formula; system; theory; remark; result
gaseous GaMe2(OH2); name: aquadimethylgallium; binary-encounter-Bethe (BEB) theory on G0W0 levels//ωB97X-D3(BJ); this method missed its lab check; peak electron-impact total ionization cross section (TICS) 13.2 Å²
gaseous SnMe(OMe); name: methoxo(methyl)tin; binary-encounter-Bethe (BEB) theory on G0W0 levels//ωB97X-D3(BJ); this method missed its lab check; peak electron-impact total ionization cross section (TICS) 12.7 Å²
gaseous [LiH]2; name: lithium hydride dimer; binary-encounter-Bethe (BEB) theory on G0W0 levels//ωB97X-D3(BJ); this method missed its lab check; peak electron-impact total ionization cross section (TICS) 5.72 Å²
gaseous IrMeF; name: fluoro(methyl)iridium; binary-encounter-Bethe (BEB) theory on G0W0 levels//ωB97X-D3(BJ); "not checked against measurements; a ground state's spin is unsure"; "peak electron-impact total ionization cross section (TICS) 11.2 Å²; electron energy at the ionization cross section maximum 80 eV"
gaseous SiHMe(OEt)2; name: diethoxy(methyl)silane (DEMS); binary-encounter-Bethe (BEB) theory on Hartree-Fock orbitals with an ωB97M-V threshold; this method missed its lab check; peak electron-impact total ionization cross section (TICS) 19.2 Å²
gaseous MoMeCl3; name: trichloro(methyl)molybdenum; binary-encounter-Bethe (BEB) theory on G0W0 levels//ωB97X-D3(BJ); not checked against measurements; "peak electron-impact total ionization cross section (TICS) 18.6 Å²; electron energy at the ionization cross section maximum 70 eV"
gaseous GeCl4(NMe3); name: tetrachloro(trimethylamine)germanium; binary-encounter-Bethe (BEB) theory on G0W0 levels//ωB97X-D3(BJ); this method missed its lab check; peak electron-impact total ionization cross section (TICS) 28.2 Å²
gaseous NbCl4(OiPr); name: tetrachloro(isopropoxo)niobium; binary-encounter-Bethe (BEB) theory on Hartree-Fock orbitals with an ωB97M-V threshold; not checked against measurements; "peak electron-impact total ionization cross section (TICS) 24.1 Å²; electron energy at the ionization cross section maximum 76 eV"